substitutional Al at a Si site of the coincidence interface joining Si-terminated CoSi<sub>2</sub>(111) to body-centred cubic Ta(110), solute on the most open Si site, interfacial coverage 1 atom / 1.22 nm², surface cells matched 5:8, rotation 24.7°, Ta strained 0.5% and -1.5%
functional: DFT-r2SCAN
remark: not checked against measurements; an idealized interface, with no sites tried inside the Ta
segregation energy from a substitutional site in bulk CoSi2 (negative if bound): 0.39 eV

Ru substituting for Co at the coincidence interface of Si-terminated CoSi2(111) with Ru(0001), Γ = 1/0.86 atoms/nm², 7:13 interface supercell, twisted by 5.2°, Ru lattice strained 2% and 2%
functional: DFT-r2SCAN
remark: not checked against measurements; an idealized interface, with no sites tried inside the Ru
segregation energy from a substitutional site in bulk CoSi2 (negative if bound) (most stable site): -1.37 eV

W replacing Si at the coincidence-lattice interface between Si-terminated CoSi<sub>2</sub>(111) and Ta-terminated TaN(0001) in the WC structure, A = 0.86 nm² per solute, coincidence lattice of 7:12 surface meshes, azimuthal rotation 10.9°, TaN strained by -2.2% and -2.2%
functional: RPBE
remark: not checked against measurements; an idealized interface, with no sites tried inside the TaN; may depend strongly on the coverage; the solute relaxes over 1 Å off that site
segregation energy from a substitutional site in bulk CoSi2 (negative if bound) (most stable site): -0.35 eV

Al substituting for Si at the coincidence interface of Si-terminated CoSi2(111) with N-terminated wurtzite AlN(000-1), substituting for Si 1.1 Å from the interface plane, one solute atom per 1.10 nm², matched at 9:13 surface cells, rotated by 13.9°, AlN strained by 0.7% and 0.7%
functional: DFT-r2SCAN
remark: not checked against measurements; an idealized interface, with no sites tried inside the AlN
segregation energy from a substitutional site in bulk CoSi2 (negative if bound): -0.50 eV

P substituting for Co at the symmetric Σ3 [1-10] tilt grain boundary with (112) boundary plane in fluorite CoSi<sub>2</sub>, substitutional at the most compressed Co site, one solute per 1.04 nm²
functional: DFT-r2SCAN
remark: not checked against measurements
segregation energy from a substitutional site in bulk CoSi2 (negative if bound): 0.64 eV

CoSi<sub>2</sub>(111)/bilayer graphene coincidence interface with Si-terminated CoSi<sub>2</sub>, Ti on a Si site, one solute in every 1.10 nm², 3:7 surface cells coincident, 10.9° twist, graphene lattice strained by 0.1% and 0.1%
functional: RPBE+D4
remark: not checked against measurements; an idealized interface, with no sites tried inside the graphene
segregation energy from a substitutional site in bulk CoSi2 (negative if bound) (most stable site): -0.22 eV